Simulation summary

Crystal  Space group  Case  Method  Remark  Result
gaseous Ga(CH3)I2  -  -  ωB97X-D3(BJ)  -  dipole moment 2.18 D
freestanding (101)-oriented tetragonal HfO<sub>2</sub> (P42/nmc) thin film with a thickness of 5 cation layers  -  Miller indices referred to a 3.6 × 3.6 × 5.2 Å cell, 5 H<sub>2</sub>O adsorbed per 45 Å² surface cell on each side  r²SCAN+rVV10  the same calculation in HSE06 missed its lab check; it may have no barrier to the lower form; some molecules are loosely bound and turn easily; sensitive to the arrangement of H; only metastable; the k-mesh can miss a band edge  ionisation energy (from the bulk band edge, mean of both faces) 5.62 eV
h-BN  -  B-site Mg next to H in an interstitial position, at the measured lattice, charge 0, atom: Mg with 4 N at 1.91 to 2.16 Å and 1 H at 2.00 Å, part of the defect  PBEsol ΔSCF on r²SCAN geometries  such values missed their lab check, which had only other elements; the frozen core may make Mg's shifts 10 to 20% too large  core-level Mg 2p binding-energy shift (relative to Mg on B's site at charge -1) 2.36 eV
AlTiN<sub>2</sub>  I4<sub>1</sub>/amd  Al-site vanadium, ordered alloy  optB86b-vdW on r²SCAN geometries  -  magnetic moment of V 0 μB